According to r²SCAN, La6MnSn2S14 in P3 has an occupied Sn 5s band center relative to the valence band maximum of -8.86 eV, an electron occupation of the 5p subshell per tin atom of 2.0, an electron occupation of the 3p subshell per sulfur atom of 4.7 and an occupied S 3p band center relative to the valence band maximum of -2.48 eV.
At the r²SCAN level, ZrWB2 in Amm2 shows a nearest-neighbour spacing d(B–B) of 1.85 angstrom, a minimum tungsten–boron bond distance d_min of 2.32 angstrom and a minimum zirconium–boron bond distance d_min of 2.47 angstrom.
According to r²SCAN, SrPd2Au in R-3m has a minimum palladium–gold bond distance d_min of 2.76 angstrom, a minimum strontium–palladium bond distance d_min of 3.16 angstrom and a minimum strontium–gold bond distance d_min of 3.22 angstrom.
At the r²SCAN level, Mg3Au4In in P4/mmm shows a minimum magnesium–gold bond distance d_min of 2.82 angstrom and a minimum gold–indium bond distance d_min of 2.91 angstrom.
According to r2SCAN+rVV10, Cs2NpO2S2 in C2/m has an E_f of -2.20 eV/atom.
At the r2SCAN+rVV10 level, ordered Y3GeTe0.5Se1.5 in C2/m shows a ⟨ε2^inter⟩ (800–2500 nm) of 7.3.
At the r²SCAN level, Rh2ZrGe in Cmcm shows a volume per atom of 16.0 Å³ per atom.
According to r2SCAN+U, Ce4MoO10 in R-3m has a spontaneous magnetization of 0.12 T.
At the r²SCAN level, YZn9In2 in R-3m (remark: elastically unstable) shows an elastic constant C11 of 82.6 GPa, an elastic constant C12 of 97.1 GPa, an elastic constant C13 of 45.8 GPa, an elastic constant C33 of 154 GPa, an elastic constant C44 of 16.7 GPa and an elastic constant C14 of 27.3 GPa.
At the r²SCAN level, LiBaBS3 in P2_1/c shows an electric field gradient Vzz at Li of -0.044 ×10²¹ V/m², a Li-site field-gradient asymmetry parameter of 0.36, a magnitude of the Li quadrupole coupling constant of 0.042 MHz, a maximum lithium nuclear quadrupole resonance (NQR) frequency of 0.022 MHz, an electric field gradient Vzz at Ba of -2.55 ×10²¹ V/m² and a Ba-site field-gradient asymmetry parameter of 0.81.
According to r2SCAN+rVV10, C18H32N8O6PtS4 in P-1 has a conduction-band density-of-states effective mass of 17 m₀, an effective conduction band density of states (300 K) of 1.7e+21 per cm³, an energy separation to the next conduction band of 0.23 eV, a valence-band hole effective mass of 22 m₀, a valence-band density-of-states effective mass of 14 m₀ and an effective density of states at the valence band edge at 300 K of 1.4e+21 per cm³.
At the r2SCAN+U level, Rb2NpCl8 in C2/m shows a spontaneous magnetization of 0.074 T.
According to r2SCAN+rVV10, Ag3ReBr6Cl2 in C2/m has a magnetic moment per atom of 0.17 μB per atom.
At the r2SCAN+rVV10 level, K2Tl2Se2S in C2/m shows an electron effective mass of 0.23 m₀.
At the r²SCAN level, ScCuAg in P4/nmm shows an electric field gradient Vzz at Sc of 0.83 ×10²¹ V/m², a Sc-site field-gradient asymmetry parameter of 0.00, a magnitude of the Sc quadrupole coupling constant of 4.42 MHz, a maximum scandium nuclear quadrupole resonance (NQR) frequency of 0.948 MHz, an electric field gradient Vzz at Cu of -0.69 ×10²¹ V/m² and a Cu-site field-gradient asymmetry parameter of 0.00.
At the r2SCAN+rVV10 level, Ca9Bi3N2 in P-3m1 shows a L* value of 55, a CIELAB red-green coordinate a* of 0.00, a yellowness (b*) of -19 and a C* of 19.